DFT results

amorphous Al2O3 on amorphous InGaZn4O7, O vacancy with 2 N in place of 2 O beside it (charge +3; spin moment 1 μB; 1.3 Å into the amorphous Al2O3 from the interface; nearest its centre are Al at 1.2 Å, N at 1.6 Å and N at 1.9 Å) in a stack by PBEsol on HSE06 geometries (remark: atoms' shifts narrowly missed their lab check; one small model of the interface; includes a wider rearrangement of the stack; atoms move off their sites) -> Zn 2p ΔBE due to the defect (initial state, single atom, r = 2.8 Å from the defect centre) 1.20 eV, Zn 2p ΔBE due to the defect (initial state, single atom, r = 3.0 Å from the defect centre) 0.33 eV, O 1s ΔBE due to the defect (initial state, single atom, r = 3.1 Å from the defect centre) -0.62 eV, Zn 2p ΔBE due to the defect (initial state, single atom, r = 3.2 Å from the defect centre) 1.15 eV, defect-induced ΔE_B(O 1s) (initial state, one atom 3.3 Å from the defect center, lower of 2 distinct values there) 0.49 eV, defect-induced chemical shift of the oxygen 1s binding energy (initial state, one atom, higher-valued of 2 environments at 3.3 Å from the defect centre) 0.71 eV